Calculated properties

AgMo6Te6 (C2/m) by r²SCAN+D4 -> formation enthalpy -0.25 eV per atom
CaNiGa3 (I4mm), (100) surface, no spin by r2SCAN meta-GGA -> work function 4.03 eV